When scandium iridium palladium boride (ScIrPdB₂) (space group No. 119) (on the lattice of ScIrCoB2) is calculated with DFT-LDA, the average DOS within approximately ±0.2 eV of the Fermi level is 0.306 states/eV per atom.
When Pt3Co4Ni (space group Pm) is calculated with DFT (PBEsol) (remark: doubtful), the average DOS within approximately ±0.2 eV of the Fermi level is 1.039 states/eV per atom.
When Ta3Ti3Ir2 (space group R32) (on the lattice of Zr3Ti3Ir2) is calculated with HISS, the average DOS within approximately ±0.2 eV of the Fermi level is 0.614 states/eV per atom.
We ran LAK on cubic perovskite OsKO₃ and found that its average DOS within approximately ±0.2 eV of the Fermi level is 0.637 states/eV per atom.
We ran r²SCAN+rVV10 on La₄PtCu₂Pd intermetallic (space group No. 25) and found that its average DOS within approximately ±0.2 eV of the Fermi level is 0.900 states/eV per atom.
We ran r2SCAN meta-GGA on PbBaNCl (space group No. 25) (at 3 GPa) and found that its average DOS within approximately ±0.2 eV of the Fermi level is 0.226 states/eV per atom and its Fermi velocity averaged over the Fermi surface is 4.113 10⁵ m/s.
We ran DFT-LDA on bismuth selenide (Bi₃Se₄) (space group No. 166) (+1% uniaxial strain along [0001]) and found that its average DOS within approximately ±0.2 eV of the Fermi level is 0.384 states/eV per atom.
We ran HSE06 hybrid DFT on Ru₃Pt₂NiAl₂ intermetallic (space group No. 123) (+1.8% shear strain between [001] and [110]) and found that its average DOS within approximately ±0.2 eV of the Fermi level is 0.588 states/eV per atom.
When LuPd5Al4 (space group P4/mmm) is calculated with HSE03 (remark: doubtful), the average DOS within approximately ±0.2 eV of the Fermi level is 0.332 states/eV per atom.
We ran DFT-LDA on barium strontium rhodium germanide (BaSrRhGe) (space group No. 160) and found that its average DOS within approximately ±0.2 eV of the Fermi level is 0.896 states/eV per atom and its Fermi velocity averaged over the Fermi surface is 2.956 10⁵ m/s.
We ran DFT-LDA on Sc2AsTe (space group R-3m) (+3% uniaxial strain along [11-20]) and found that its average DOS within approximately ±0.2 eV of the Fermi level is 0.469 states/eV per atom, its Fermi velocity averaged over the Fermi surface is 4.681 10⁵ m/s, its energy relative to the unstrained structure is 6.760 meV per atom and its axial stress under uniaxial loading (tensile positive) is 3.276 GPa.
We ran DFT (PBEsol) on La₄PdAg₃ intermetallic (space group No. 25) (-1.5% biaxial strain in the (001) plane) and found that its average DOS within approximately ±0.2 eV of the Fermi level is 0.990 states/eV per atom, its energy relative to the unstrained structure is 1.896 meV per atom and its average in-plane stress (tensile positive) is -0.779 GPa.
When TiAgCo2 (space group P4/mmm) is calculated with LAK (remark: doubtful), the average DOS within approximately ±0.2 eV of the Fermi level is 0.526 states/eV per atom, the Fermi velocity averaged over the Fermi surface is 3.356 10⁵ m/s, the DOS spin polarization near E_F is -0.58 % and the largest local magnetic moment (spin contribution) is 1.536 μB.
We ran MS1 on Al₂Ir₂FeMnNb₂ (space group No. 115) (+1.5% biaxial strain in the (001) plane, other dimensions held) and found that its average DOS within approximately ±0.2 eV of the Fermi level is 0.191 states/eV per atom, its DOS spin polarization near E_F is 87.91 %, its largest local magnetic moment (spin contribution) is 1.401 μB, its energy relative to the unstrained structure is 9.912 meV per atom and its average in-plane stress (tensile positive) is 7.486 GPa.
We ran HSE12 on InBi intermetallic (space group No. 129) (+0.8% biaxial strain in the (110) plane) (remark: doubtful: the k-mesh, or the interpolation on it, may be too coarse) and found that its average DOS within approximately ±0.2 eV of the Fermi level is 0.101 states/eV per atom.
We ran r2SCAN meta-GGA on Heusler TiRu2Ga (space group Fm-3m) and found that its average DOS within approximately ±0.2 eV of the Fermi level is 0.823 states/eV per atom, its Fermi velocity averaged over the Fermi surface is 3.459 10⁵ m/s, its G_H is 99.94 GPa, its Young's modulus (Voigt–Reuss–Hill average) is 262.2 GPa, its elastic modulus C11 is 345.4 GPa and its elastic modulus C12 is 175.6 GPa.